Crystal, Space group, Method, Calculated E_gap [eV]
tetragonal YHfNi, No. 129, r2SCAN+rVV10, 0.00